Simulation summary

formula  symmetry  case  method  remark  result
8-formula-unit anatase TiO<sub>2</sub> cell containing 2 Al_Ti and 1 oxygen vacancy (V_O)  -  minimum-energy configuration among those examined, no residual stress, sp. gr. P-1, anatase parent-cell axes (a ≤ b)  r²SCAN+rVV10  not checked against measurements; the anatase cell is partly reconstructed; a lower form of the anatase cell exists  a 3.404 angstrom; lattice parameter b 3.623 angstrom; unit-cell dimension c 10.292 angstrom; V/Z 30.90 Å3; maximum absolute deviation of the lattice angles α, β, γ from 90° 12.5 °
monoclinic zirconia  -  substitutional Ti impurity at the Zr site, charge +2, spin 1, about C1 symmetry, nucleus: O with 3 Zr at 2.02 to 2.24 Å, 2.73 Å from the atom with the most spin  r²SCAN on HSE06 geometries  a lower, rearranged state exists  electric quadrupole interaction constant eQV_zz/h of O-17 -0.78 MHz; net unpaired spin inside the atomic Voronoi polyhedron 0.086 electrons
hafnium oxide  #29  substitutional Lu impurity at the Hf site, net magnetization 2 μB (q = +1), 1 μB (q = 0)  HISS  the same atoms are lower as another defect; such values missed their lab check  PL FWHM (0 K, electron capture, initial charge +1) 0.55 eV
amorphous In-Ga-Zn oxide (In:Ga:Zn = 1:3:6)  -  O atom (neighbours Zn at 1.83 Å (which has 2 O), Zn at 1.92 Å (4 O), Zn at 2.00 Å (4 O), Zn at 2.48 Å (4 O); 4.19 Å from the defect) at an O vacancy holding one H (charge 0; as H on metal; the missing O was bonded to 2 Ga and 1 Zn; nearest metals Ga at 1.8 Å, Zn at 2.0 Å, Ga at 2.4 Å, Zn at 2.5 Å and Zn at 3.1 Å)  HSE06 on r²SCAN geometries  not checked against measurements; a learned potential made the glass; it may ionize in a larger cell; this form is never the stable one in HSE06  one-third of the trace of the ¹⁷O hyperfine tensor -53.5 MHz; ¹⁷O hyperfine coupling A<sub>xx</sub> (smallest-magnitude principal value) -42.7 MHz; intermediate-magnitude principal value of the ¹⁷O hyperfine tensor -43.2 MHz; principal value of A(¹⁷O) with the largest magnitude -74.6 MHz